Relaxed structures from a DFT study of these cases:
- a Si dangling bond (backed by two Si and one Ge, a centre of the Pb family) with N in place of the Si near the interface of SiO2 on Si0.5Ge0.5(001) strained to Si
- a Si dangling bond (backed by two Si and one Ge, a centre of the Pb family) near the interface of SiO2 on Si0.5Ge0.5(001) strained to Si

They can include metastable forms and reference structures, such as a clean host or a free molecule. Learned potentials proposed many of the starting structures, and made any amorphous part.

A periodic cell (Ge44H5NO69Si88, charge -2), relaxed in r2SCAN:
207
Lattice="10.8886 0 0 0 10.8886 0 0.5626 0.159 30.5215" pbc="T T T"
O 2.854 8.151 0.105
O 8.376 2.661 0.256
Si 1.673 7.093 0.599
Si 3.915 9.313 0.638
Si 1.312 1.267 0.724
Si 4.386 4.159 0.652
Si 7.272 1.554 0.797
Si 7.503 7.369 0.799
Si 9.124 9.128 0.764
Si 9.427 3.789 0.86
Si 2.788 5.402 1.883
Si 8.305 5.494 2.017
Ge 0.131 8.249 1.977
Ge 5.612 8.246 1.964
Si 2.787 10.866 2.006
Ge 5.71 2.813 2.073
Si 8.271 10.825 2.144
Ge 0.1 2.648 2.193
Ge 4.209 6.765 3.333
Ge 4.21 1.374 3.376
Si 1.547 4.077 3.418
Ge 9.718 6.789 3.45
Si 7.037 4.153 3.502
Si 1.504 9.539 3.46
Si 6.891 9.545 3.514
Ge 9.622 1.268 3.588
Si 2.898 2.76 4.81
Si 2.893 8.171 4.777
Si 8.318 8.191 4.814
Si 8.332 2.769 4.89
Ge 0.185 5.384 4.88
Ge 5.576 5.425 4.863
Ge 5.541 10.88 4.902
Ge 0.162 10.801 4.955
Ge 1.583 1.366 6.264
Ge 6.994 1.372 6.281
Si 9.689 4.045 6.303
Si 4.216 4.061 6.265
Ge 1.603 6.795 6.251
Ge 7.016 6.808 6.263
Si 4.184 9.481 6.272
Si 9.632 9.464 6.3
Ge 0.193 2.73 7.709
Ge 5.616 2.76 7.683
Si 2.898 5.391 7.671
Si 8.332 5.384 7.657
Ge 0.185 8.162 7.668
Ge 5.623 8.195 7.683
Si 2.872 10.827 7.667
Si 8.314 10.835 7.667
Ge 4.224 1.334 9.058
Ge 9.662 1.314 9.102
Si 1.602 4.055 9.104
Si 7.035 4.059 9.094
Ge 9.691 6.748 9.068
Ge 4.243 6.767 9.105
Si 1.562 9.498 9.091
Si 7.023 9.513 9.11
Si 2.942 2.722 10.502
Si 8.351 2.729 10.509
Ge 0.201 5.364 10.497
Ge 5.656 5.36 10.522
Si 8.383 8.15 10.467
Si 2.907 8.183 10.49
Ge 11.066 10.804 10.52
Ge 5.609 10.853 10.482
Ge 1.616 1.316 11.893
Ge 6.985 1.354 11.924
Si 9.72 4.031 11.915
Ge 1.62 6.743 11.901
Ge 7.082 6.759 11.902
Si 9.701 9.43 11.922
Si 4.229 9.531 11.891
Si 4.294 4.007 11.953
Ge 5.655 8.194 13.221
Si 8.293 10.76 13.227
Ge 0.249 2.713 13.3
Si 2.988 5.382 13.309
Si 8.412 5.365 13.326
Ge 11.12 8.098 13.341
Si 2.914 10.836 13.351
Ge 5.632 2.709 13.472
Ge 9.687 1.207 14.541
Si 1.667 4.055 14.701
Ge 4.323 6.848 14.692
Si 1.665 9.407 14.739
Si 6.981 9.478 14.708
Si 7.104 4.096 14.799
Ge 9.722 6.734 14.803
Ge 4.177 1.293 14.918
Si 11.027 10.687 15.902
Si 8.428 2.581 16.017
Ge 0.376 5.421 16.147
Ge 5.904 5.683 16.141
Si 8.341 8.191 16.112
Si 3.186 8.317 16.226
Si 3.088 2.966 16.261
Ge 5.553 10.666 16.262
O 1.155 0.864 16.63
N 4.384 9.255 17.162
Si 10.159 3.606 17.276
Si 4.321 4.569 17.373
Si 9.513 9.714 17.387
Si 7.324 1.048 17.482
Si 2.015 6.642 17.491
Si 0.875 1.997 17.746
O 2.37 2.64 17.766
Ge 6.967 7.199 17.811
O 3.169 5.584 17.989
O 8.457 10.85 17.985
H 9.742 3.96 18.647
Si 5.227 8.669 18.551
O 5.1 3.915 18.654
O 10.107 8.942 18.722
O 6.901 1.959 18.782
O 1.229 7.177 18.827
O 0.405 1.186 19.072
Si 6.417 3.377 19.398
O 7.621 4.472 19.441
O 5.693 10.001 19.425
O 9.673 6.398 19.453
Si 10.722 7.647 19.478
Si 8.085 6.034 19.657
O 4.456 7.748 19.706
Si 10.965 1.24 20.639
O 5.939 3.102 20.91
O 9.368 1.206 20.963
O 11.057 8.126 20.998
Si 5.586 10.449 20.982
O 4.631 0.836 21.234
O 0.709 2.608 21.193
O 7.9 6.314 21.271
Si 4.488 7.721 21.338
O 0.715 10.782 21.295
O 3.307 3.051 21.463
O 7.051 10.842 21.517
Si 4.744 2.378 21.708
O 4.942 9.208 21.813
O 1.605 4.991 21.893
O 3.016 7.301 21.868
Si 10.918 9.45 21.914
Si 8.545 0.257 21.997
Si 1.831 3.378 22.048
O 5.513 6.679 22.042
O 9.332 9.736 22.115
Si 6.952 6.157 22.576
Si 2.35 6.133 22.764
O 6.876 4.621 23.104
O 5.188 2.533 23.264
O 0.723 9.207 23.35
O 8.53 0.975 23.438
O 1.623 2.844 23.556
O 3.518 5.356 23.582
O 1.359 6.739 23.88
O 7.486 7.023 23.855
Si 6.158 3.544 24.086
H 2.022 3.298 24.307
Si 0.575 8.03 24.445
O 9.917 7.642 24.589
Si 8.042 1.258 24.943
O 7.198 2.64 24.928
Si 3.895 5.177 25.137
Si 8.468 7.235 25.139
O 5.287 4.372 25.169
O 7.141 10.878 25.438
O 2.696 4.283 25.78
O 4.043 6.624 25.817
O 9.345 1.489 25.88
O 1.165 8.502 25.861
O 8.62 5.854 25.99
O 7.947 8.439 26.103
O 5.42 8.88 26.234
H 2.67 10.51 26.181
Si 6.865 9.612 26.426
O 0.758 2.716 26.642
Si 4.525 7.705 26.927
Si 2.036 9.399 26.901
Si 10.136 2.258 27.069
Si 2.032 3.604 27.101
O 9.321 3.632 27.395
Si 8.944 5.218 27.455
O 3.198 8.425 27.519
O 3.15 2.668 27.792
O 5.307 4.193 27.911
O 6.926 10.21 27.932
O 5.393 6.874 28.021
O 1.061 9.995 28.038
O 1.624 4.795 28.095
O 10.193 6.036 28.12
O 10.28 1.185 28.278
O 5.385 1.474 28.253
O 7.603 5.395 28.332
Si 4.588 2.859 28.516
Si 6.017 5.488 28.611
Si 6.158 0.257 29.023
Si 0.56 5.554 29.053
Si 10.981 10.814 29.056
O 9.901 9.79 29.695
O 1.377 6.742 29.784
O 5.094 10.219 29.817
H 7.759 7.282 29.89
O 7.236 0.948 29.992
O 4.445 3.163 30.095
O 10.851 4.491 30.094
O 5.742 5.414 30.206
O 0.927 0.452 30.318
H 2.494 2.332 30.281

A periodic cell (Ge44H5NO69Si88, charge -1, net moment 1 μB), relaxed in r2SCAN:
207
Lattice="10.8886 0 0 0 10.8886 0 0.5626 0.159 30.5215" pbc="T T T"
O 2.857 8.146 0.117
O 8.375 2.659 0.263
Si 4.388 4.156 0.638
Si 1.674 7.084 0.59
Si 3.922 9.309 0.631
Si 1.308 1.256 0.712
Si 7.272 1.545 0.79
Si 9.431 3.788 0.85
Si 7.506 7.359 0.789
Si 9.132 9.121 0.759
Si 2.794 5.399 1.881
Si 8.31 5.493 2.02
Ge 0.137 8.239 1.976
Ge 5.617 8.236 1.959
Si 2.791 10.864 2.003
Ge 5.71 2.807 2.065
Si 8.277 10.823 2.142
Ge 0.107 2.648 2.184
Ge 4.214 6.76 3.329
Ge 4.214 1.372 3.371
Si 1.548 4.077 3.417
Ge 9.723 6.785 3.45
Si 7.032 4.149 3.498
Si 1.505 9.538 3.457
Si 6.891 9.543 3.51
Ge 9.632 1.267 3.579
Si 2.902 2.756 4.81
Si 2.898 8.169 4.776
Si 8.322 8.186 4.817
Si 8.337 2.762 4.885
Ge 0.189 5.386 4.88
Ge 5.574 5.425 4.861
Ge 5.543 10.883 4.897
Ge 0.163 10.803 4.952
Ge 1.603 6.797 6.25
Ge 1.581 1.366 6.261
Ge 6.992 1.373 6.277
Si 9.691 4.048 6.298
Si 4.218 4.063 6.265
Ge 7.011 6.807 6.26
Si 4.187 9.486 6.268
Si 9.636 9.468 6.299
Ge 0.195 2.73 7.708
Ge 5.618 2.758 7.685
Si 2.902 5.397 7.675
Si 8.334 5.388 7.659
Ge 0.185 8.161 7.671
Ge 5.624 8.194 7.685
Si 2.873 10.833 7.667
Si 8.318 10.84 7.672
Ge 4.225 1.336 9.058
Ge 9.667 1.318 9.103
Si 1.599 4.059 9.104
Si 7.031 4.064 9.096
Ge 9.694 6.749 9.069
Ge 4.247 6.771 9.107
Si 1.558 9.503 9.091
Si 7.019 9.517 9.112
Si 2.942 2.725 10.503
Si 8.352 2.73 10.512
Ge 0.199 5.367 10.5
Ge 5.654 5.367 10.525
Si 2.906 8.185 10.492
Si 8.384 8.15 10.469
Ge 11.067 10.813 10.522
Ge 5.606 10.861 10.487
Ge 1.612 1.326 11.898
Ge 6.98 1.36 11.924
Si 9.72 4.036 11.92
Ge 1.614 6.749 11.902
Ge 7.078 6.766 11.905
Si 9.702 9.438 11.921
Si 4.23 9.536 11.897
Si 4.29 4.015 11.954
Ge 5.652 8.194 13.228
Si 8.289 10.768 13.229
Ge 11.132 2.714 13.31
Si 2.984 5.39 13.315
Si 8.411 5.373 13.332
Ge 11.114 8.1 13.345
Si 2.913 10.846 13.356
Ge 5.63 2.713 13.472
Ge 9.68 1.213 14.547
Si 1.66 4.061 14.706
Ge 4.324 6.848 14.698
Si 1.657 9.413 14.738
Si 6.975 9.483 14.71
Si 7.099 4.101 14.8
Ge 9.72 6.74 14.808
Ge 4.181 1.299 14.918
Si 11.026 10.696 15.908
Si 8.424 2.588 16.025
Si 8.336 8.194 16.118
Ge 0.369 5.425 16.157
Ge 5.901 5.687 16.151
Si 3.185 8.319 16.228
Si 3.084 2.967 16.266
Ge 5.548 10.67 16.268
O 1.157 0.877 16.622
N 4.38 9.262 17.158
Si 10.156 3.608 17.288
Si 4.319 4.568 17.38
Si 9.514 9.716 17.393
Si 7.318 1.053 17.49
Si 2.011 6.647 17.499
Si 0.874 1.998 17.754
O 2.368 2.645 17.768
Ge 6.963 7.207 17.82
O 3.163 5.583 17.982
O 8.454 10.853 17.975
Si 5.22 8.678 18.556
O 5.097 3.912 18.654
H 9.737 3.964 18.657
O 10.108 8.945 18.721
O 6.898 1.963 18.785
O 1.227 7.183 18.829
O 0.399 1.176 19.067
Si 6.414 3.38 19.406
O 7.617 4.477 19.432
O 9.671 6.402 19.447
O 5.689 10.01 19.419
Si 10.72 7.651 19.486
Si 8.086 6.034 19.664
O 4.45 7.752 19.701
Si 10.967 1.239 20.64
O 5.938 3.106 20.915
O 9.37 1.208 20.962
O 11.054 8.129 21.002
Si 5.587 10.454 20.982
O 4.632 0.839 21.233
O 0.717 2.611 21.174
O 7.902 6.311 21.273
Si 4.488 7.722 21.337
O 0.718 10.782 21.296
O 3.309 3.055 21.47
O 7.055 10.845 21.507
Si 4.744 2.379 21.716
O 4.946 9.209 21.807
O 1.605 4.996 21.886
O 3.016 7.303 21.865
Si 10.919 9.454 21.922
Si 8.545 0.261 21.997
Si 1.828 3.383 22.044
O 5.515 6.677 22.032
O 9.333 9.741 22.119
Si 6.949 6.155 22.577
Si 2.351 6.133 22.762
O 6.874 4.619 23.105
O 5.194 2.528 23.269
O 8.525 0.981 23.436
O 0.723 9.207 23.356
O 1.604 2.849 23.549
O 3.52 5.354 23.577
O 1.366 6.74 23.882
O 7.483 7.023 23.854
Si 6.16 3.542 24.091
H 2.003 3.3 24.302
Si 0.576 8.027 24.448
O 9.918 7.631 24.585
Si 8.041 1.257 24.944
O 7.2 2.642 24.937
Si 3.894 5.174 25.132
Si 8.469 7.231 25.135
O 5.285 4.369 25.172
O 7.141 10.876 25.436
O 2.693 4.282 25.775
O 4.044 6.621 25.815
O 9.344 1.48 25.884
O 1.158 8.498 25.868
O 8.616 5.848 25.987
O 7.95 8.435 26.102
O 5.421 8.877 26.235
H 2.666 10.507 26.184
Si 6.868 9.607 26.42
O 0.759 2.709 26.643
Si 4.525 7.701 26.923
Si 2.036 9.392 26.901
Si 10.136 2.252 27.068
Si 2.034 3.597 27.094
O 9.324 3.626 27.399
Si 8.945 5.212 27.448
O 3.2 8.42 27.521
O 3.155 2.662 27.785
O 5.314 4.187 27.912
O 6.932 10.203 27.929
O 5.394 6.87 28.021
O 1.633 4.784 28.099
O 10.197 6.031 28.113
O 1.067 9.986 28.05
O 10.284 1.181 28.284
O 5.391 1.472 28.258
O 7.61 5.394 28.337
Si 4.59 2.855 28.51
Si 6.023 5.486 28.604
Si 6.163 0.25 29.014
Si 0.564 5.548 29.041
Si 10.979 10.805 29.053
O 9.896 9.78 29.695
O 1.379 6.736 29.781
O 5.099 10.213 29.815
H 7.772 7.274 29.88
O 7.241 0.931 29.995
O 4.436 3.162 30.092
O 10.853 4.492 30.092
O 5.749 5.412 30.204
O 0.911 0.432 30.336
H 2.491 2.309 30.258

A periodic cell (Ge44H5NO69Si88), relaxed in r2SCAN:
207
Lattice="10.8886 0 0 0 10.8886 0 0.5626 0.159 30.5215" pbc="T T T"
O 2.848 8.141 0.127
O 8.364 2.656 0.268
Si 4.38 4.153 0.627
Si 1.665 7.075 0.581
Si 3.917 9.306 0.623
Si 1.295 1.244 0.7
Si 7.262 1.538 0.781
Si 9.427 3.785 0.837
Si 7.499 7.348 0.779
Si 9.128 9.115 0.754
Si 2.789 5.395 1.878
Si 8.306 5.491 2.018
Ge 0.132 8.23 1.974
Ge 5.612 8.227 1.953
Si 2.785 10.861 2
Ge 5.702 2.801 2.058
Si 8.27 10.821 2.138
Ge 0.103 2.646 2.175
Ge 4.208 6.755 3.323
Ge 4.208 1.369 3.365
Si 1.538 4.075 3.414
Ge 9.719 6.781 3.447
Si 7.019 4.145 3.494
Si 1.495 9.536 3.454
Si 6.881 9.539 3.505
Ge 9.63 1.264 3.568
Si 2.896 2.751 4.81
Si 2.893 8.165 4.774
Si 8.316 8.18 4.82
Si 8.333 2.754 4.88
Ge 0.184 5.389 4.878
Ge 5.564 5.425 4.857
Ge 0.155 10.805 4.948
Ge 5.535 10.886 4.892
Ge 1.593 6.799 6.248
Ge 1.569 1.365 6.258
Ge 6.981 1.372 6.274
Si 4.212 4.063 6.264
Si 9.685 4.05 6.292
Ge 6.996 6.804 6.256
Si 4.183 9.49 6.263
Si 9.632 9.47 6.298
Ge 0.189 2.728 7.709
Ge 5.61 2.755 7.689
Si 2.898 5.402 7.68
Si 8.328 5.392 7.661
Ge 0.177 8.158 7.675
Ge 5.617 8.192 7.688
Si 2.867 10.838 7.668
Si 8.314 10.845 7.678
Ge 4.217 1.337 9.061
Ge 9.666 1.321 9.106
Si 1.588 4.062 9.106
Si 7.018 4.067 9.099
Ge 9.69 6.748 9.073
Ge 4.244 6.772 9.111
Si 1.546 9.507 9.092
Si 7.006 9.521 9.115
Si 2.934 2.725 10.506
Si 8.344 2.73 10.517
Ge 5.646 5.375 10.532
Ge 11.078 5.371 10.506
Si 8.376 8.149 10.473
Si 2.898 8.184 10.497
Ge 11.062 10.821 10.528
Ge 5.596 10.868 10.494
Ge 1.6 1.336 11.906
Ge 6.966 1.367 11.929
Si 9.712 4.039 11.926
Ge 1.599 6.756 11.907
Ge 7.065 6.774 11.912
Si 9.695 9.446 11.922
Si 4.224 9.539 11.905
Si 4.278 4.023 11.957
Ge 5.64 8.194 13.239
Si 8.276 10.776 13.233
Ge 11.119 2.716 13.323
Si 2.972 5.398 13.322
Si 8.402 5.379 13.34
Ge 11.101 8.104 13.352
Si 2.905 10.854 13.364
Ge 5.619 2.719 13.477
Ge 9.666 1.216 14.555
Si 1.648 4.067 14.713
Ge 4.315 6.848 14.707
Si 1.645 9.418 14.742
Si 6.964 9.488 14.715
Si 7.087 4.106 14.805
Ge 9.711 6.745 14.816
Ge 4.176 1.304 14.923
Si 11.017 10.704 15.915
Si 8.413 2.594 16.033
Si 8.325 8.197 16.125
Ge 0.357 5.43 16.167
Ge 5.892 5.691 16.161
Si 3.177 8.322 16.235
Si 3.073 2.968 16.273
Ge 5.538 10.674 16.278
O 1.149 0.892 16.614
N 4.372 9.27 17.156
Si 10.145 3.613 17.298
Si 4.311 4.567 17.388
Si 9.507 9.719 17.401
Si 7.308 1.058 17.5
Si 2.003 6.652 17.51
Si 0.862 2 17.761
O 2.357 2.649 17.772
Ge 6.954 7.213 17.83
O 3.152 5.582 17.98
O 8.443 10.855 17.969
Si 5.207 8.686 18.563
O 5.09 3.91 18.656
H 9.722 3.972 18.663
O 10.103 8.945 18.72
O 6.89 1.966 18.791
O 1.218 7.186 18.835
O 0.379 1.167 19.06
Si 6.406 3.382 19.416
O 7.607 4.481 19.427
O 9.662 6.405 19.445
O 5.681 10.017 19.418
Si 10.712 7.653 19.496
Si 8.081 6.035 19.672
O 4.436 7.757 19.697
Si 10.955 1.24 20.639
O 5.93 3.11 20.921
O 9.358 1.212 20.961
O 11.044 8.133 21.007
Si 5.576 10.46 20.986
O 4.621 0.845 21.23
O 0.71 2.618 21.152
O 7.893 6.311 21.275
Si 4.474 7.725 21.338
O 0.707 10.786 21.295
O 3.3 3.062 21.459
O 7.044 10.851 21.508
Si 4.73 2.384 21.718
O 4.934 9.211 21.803
O 1.593 4.999 21.883
O 3.003 7.304 21.861
Si 10.908 9.459 21.927
Si 8.535 0.265 22
Si 1.817 3.385 22.032
O 5.505 6.679 22.024
O 9.322 9.743 22.116
Si 6.936 6.156 22.579
Si 2.338 6.135 22.76
O 6.86 4.62 23.105
O 5.175 2.533 23.271
O 8.519 0.981 23.44
O 0.713 9.212 23.36
O 1.591 2.84 23.533
O 3.51 5.357 23.574
O 1.354 6.742 23.88
O 7.469 7.025 23.854
Si 6.146 3.544 24.092
H 1.994 3.282 24.287
Si 0.564 8.027 24.448
O 9.906 7.632 24.584
Si 8.026 1.256 24.944
O 7.186 2.641 24.936
Si 3.88 5.173 25.129
Si 8.458 7.231 25.132
O 5.275 4.373 25.174
O 7.124 10.874 25.433
O 2.682 4.271 25.767
O 4.022 6.616 25.823
O 9.323 1.474 25.895
O 1.146 8.493 25.871
O 8.606 5.847 25.985
O 7.937 8.431 26.103
O 5.406 8.872 26.233
H 2.65 10.51 26.188
Si 6.853 9.603 26.411
O 0.745 2.703 26.643
Si 4.509 7.7 26.922
Si 2.024 9.39 26.9
Si 10.122 2.249 27.07
Si 2.021 3.592 27.084
O 9.314 3.626 27.407
Si 8.932 5.211 27.444
O 3.188 8.422 27.527
O 3.137 2.66 27.788
O 5.3 4.186 27.915
O 6.919 10.199 27.925
O 5.377 6.872 28.026
O 1.621 4.785 28.087
O 10.179 6.032 28.119
O 1.053 9.98 28.055
O 10.274 1.183 28.295
O 5.379 1.473 28.261
O 7.597 5.395 28.336
Si 4.574 2.854 28.505
Si 6.01 5.487 28.597
Si 6.153 0.247 29.003
Si 0.554 5.545 29.029
Si 10.965 10.8 29.05
O 9.879 9.773 29.696
O 1.368 6.73 29.78
O 5.091 10.211 29.814
H 7.769 7.266 29.87
O 7.232 0.919 29.994
O 4.419 3.159 30.092
O 10.854 4.486 30.089
H 2.476 2.291 30.24
O 5.742 5.41 30.203
O 0.891 0.41 30.349

A periodic cell (Ge44H5NO69Si88, charge +1, net moment 1 μB), relaxed in r2SCAN:
207
Lattice="10.8886 0 0 0 10.8886 0 0.5626 0.159 30.5215" pbc="T T T"
O 2.853 8.145 0.13
O 8.372 2.658 0.271
Si 4.388 4.155 0.61
Si 1.671 7.076 0.568
Si 3.926 9.309 0.611
Si 1.299 1.239 0.682
Si 9.132 9.114 0.739
Si 7.271 1.536 0.769
Si 9.438 3.787 0.827
Si 7.504 7.344 0.769
Si 2.8 5.398 1.875
Ge 5.62 8.226 1.946
Ge 5.705 2.799 2.049
Si 8.314 5.491 2.015
Ge 0.135 8.231 1.967
Si 2.793 10.864 1.994
Si 8.282 10.82 2.135
Ge 0.118 2.646 2.166
Ge 4.217 6.757 3.314
Ge 4.217 1.369 3.356
Si 1.548 4.076 3.403
Ge 9.728 6.781 3.44
Si 1.503 9.535 3.439
Si 7.024 4.142 3.479
Si 6.89 9.538 3.494
Ge 9.644 1.267 3.556
Si 2.903 2.75 4.81
Si 2.9 8.165 4.776
Si 8.324 8.179 4.821
Si 8.339 2.754 4.88
Ge 0.194 5.388 4.875
Ge 5.574 5.428 4.854
Ge 0.165 10.804 4.945
Ge 5.544 10.887 4.887
Ge 1.6 6.796 6.243
Ge 1.576 1.362 6.252
Ge 6.989 1.369 6.268
Si 4.223 4.065 6.254
Si 9.695 4.051 6.283
Ge 7.004 6.802 6.252
Si 4.194 9.492 6.256
Si 9.642 9.471 6.291
Ge 0.195 2.727 7.712
Ge 5.618 2.755 7.691
Si 2.909 5.402 7.685
Si 8.34 5.393 7.666
Ge 0.186 8.156 7.679
Ge 5.623 8.19 7.692
Si 2.878 10.838 7.674
Si 8.324 10.846 7.684
Ge 4.227 1.339 9.061
Ge 9.675 1.322 9.107
Si 1.597 4.059 9.102
Si 7.028 4.065 9.095
Ge 9.7 6.748 9.074
Ge 4.254 6.772 9.11
Si 1.556 9.505 9.09
Si 7.015 9.519 9.112
Si 2.942 2.726 10.517
Si 8.351 2.73 10.528
Ge 0.201 5.372 10.514
Ge 5.657 5.375 10.54
Si 8.383 8.148 10.483
Si 2.906 8.183 10.508
Ge 11.073 10.821 10.536
Ge 5.607 10.869 10.501
Ge 1.609 1.334 11.911
Ge 6.974 1.367 11.934
Si 9.723 4.039 11.928
Ge 1.61 6.753 11.914
Ge 7.076 6.77 11.918
Si 9.706 9.444 11.925
Si 4.234 9.539 11.906
Si 4.29 4.023 11.96
Si 8.286 10.775 13.242
Ge 11.127 2.714 13.337
Si 2.984 5.397 13.336
Ge 5.649 8.194 13.253
Si 8.415 5.379 13.355
Ge 11.109 8.101 13.364
Si 2.917 10.854 13.376
Ge 5.629 2.719 13.489
Ge 9.673 1.216 14.562
Si 1.659 4.064 14.722
Ge 4.328 6.845 14.717
Si 1.658 9.416 14.747
Si 6.979 9.486 14.722
Si 7.098 4.105 14.816
Ge 9.723 6.743 14.828
Ge 4.188 1.303 14.931
Si 11.029 10.705 15.924
Si 8.425 2.593 16.049
Si 8.338 8.198 16.139
Ge 0.371 5.428 16.183
Ge 5.906 5.694 16.175
Si 3.189 8.322 16.25
Si 3.085 2.967 16.288
Ge 5.551 10.672 16.29
O 1.158 0.905 16.604
N 4.388 9.271 17.156
Si 10.158 3.613 17.314
Si 4.325 4.565 17.403
Si 9.524 9.719 17.416
Si 7.32 1.056 17.516
Si 2.017 6.652 17.529
Si 0.875 1.995 17.771
O 2.369 2.645 17.781
Ge 6.968 7.215 17.843
O 3.166 5.581 17.988
O 8.456 10.853 17.975
Si 5.218 8.691 18.574
O 5.106 3.905 18.662
H 9.734 3.974 18.677
O 10.121 8.943 18.727
O 6.903 1.965 18.801
O 1.232 7.186 18.848
O 0.386 1.148 19.056
Si 6.421 3.382 19.43
O 7.621 4.482 19.425
O 9.675 6.406 19.447
O 5.69 10.024 19.419
Si 10.725 7.653 19.513
Si 8.097 6.032 19.684
O 4.445 7.757 19.698
Si 10.97 1.235 20.641
O 5.945 3.114 20.932
O 9.374 1.211 20.961
O 11.053 8.134 21.02
Si 5.59 10.463 20.992
O 0.731 2.619 21.128
O 4.637 0.849 21.234
O 7.905 6.31 21.281
Si 4.483 7.726 21.342
O 0.725 10.785 21.3
O 3.315 3.067 21.459
O 7.062 10.846 21.502
Si 4.742 2.387 21.728
O 4.945 9.213 21.801
O 1.602 5.001 21.875
O 3.011 7.306 21.859
Si 10.924 9.463 21.941
Si 8.548 0.268 22.004
Si 1.828 3.388 22.024
O 5.516 6.68 22.021
O 9.339 9.75 22.131
Si 6.944 6.156 22.585
Si 2.347 6.135 22.758
O 6.87 4.622 23.111
O 5.184 2.535 23.281
O 8.521 0.996 23.437
O 0.731 9.213 23.371
O 1.588 2.838 23.521
O 3.521 5.358 23.569
O 1.364 6.738 23.881
O 7.476 7.03 23.855
Si 6.156 3.547 24.1
H 1.994 3.275 24.277
Si 0.576 8.023 24.453
O 9.918 7.631 24.584
Si 8.031 1.26 24.944
O 7.193 2.645 24.949
Si 3.887 5.175 25.125
Si 8.469 7.232 25.131
O 5.283 4.38 25.179
O 7.133 10.873 25.429
O 2.689 4.27 25.76
O 4.022 6.617 25.823
O 9.33 1.47 25.897
O 1.155 8.484 25.88
O 8.614 5.845 25.982
O 7.949 8.43 26.104
O 5.416 8.871 26.226
H 2.654 10.51 26.182
Si 6.863 9.601 26.403
O 0.753 2.7 26.639
Si 4.517 7.702 26.916
Si 2.035 9.389 26.898
Si 10.13 2.249 27.065
Si 2.029 3.589 27.073
O 9.325 3.626 27.41
Si 8.94 5.21 27.438
O 3.202 8.429 27.531
O 3.145 2.657 27.781
O 5.308 4.186 27.914
O 6.928 10.196 27.92
O 5.386 6.874 28.024
O 1.632 4.779 28.085
O 10.187 6.032 28.117
O 1.069 9.98 28.061
O 10.284 1.187 28.297
O 5.39 1.476 28.262
O 7.608 5.395 28.337
Si 4.58 2.855 28.496
Si 6.021 5.489 28.587
Si 6.163 0.246 28.991
Si 0.563 5.544 29.016
Si 10.971 10.798 29.041
O 9.882 9.769 29.686
O 1.378 6.728 29.773
O 5.101 10.214 29.811
H 7.777 7.255 29.862
O 7.244 0.912 29.991
O 4.417 3.161 30.087
O 10.867 4.492 30.089
H 2.476 2.278 30.215
O 5.753 5.412 30.199
O 0.883 0.399 30.36
